Simulation summary

1. m-Hf0.5Zr0.5O2 (110) slab in vacuum (P21/c, 8 cation layers), ordering: alternating Hf/Zr planes, added O (as peroxide): 1 per face per cell, cell area: 38 Å²: r2SCAN+rVV10 (remark: not checked against measurements; the k-mesh can miss a band edge) EA (bulk band edge, higher-vacuum-level surface) 2.32 eV, Eea relative to the bulk conduction-band edge (face with the lower vacuum energy) 2.22 eV
2. freestanding (001)-oriented HfO2 thin film 6 cation layers thick, cut from the ferroelectric orthorhombic Pca2_1 phase, polar axis [001], (1×2) surface cell of 52 Å² with 3 × (F⁻ adsorbed on the P+ surface, F substituted for O on the P− surface): HSE06 on r2SCAN+rVV10 geometries (remark: not checked against measurements; it may have no barrier to the lower form; only metastable; the k-mesh can miss a band edge) Eea relative to the bulk conduction-band edge (negatively polarised face) 2.46 eV